Simulation summary

At the r2SCAN level, a Ga atom (with a share of the trapped electrons; neighbours O at 1.92, 1.93, 1.95 and 2.02 Å; nearest metal Zn at 3.07 Å; 1.85 Å from the defect) at an O vacancy (charge 0; the missing O was bonded to 3 In and 1 Ga; nearest metals Ga at 1.8 Å, In at 2.0 Å, In at 2.3 Å, In at 2.6 Å and Ga at 3.6 Å) in InGaZnO4 in the amorphous phase (remark: not checked against measurements; a learned potential made the glass; it may ionize in a larger cell; with the core hole its sign may differ) shows an initial-state Ga 1s binding energy relative to the average for gallium in the defect-free film of 0.56 eV and a defect-induced initial-state shift in the Ga 1s binding energy of the same atom of 0.25 eV.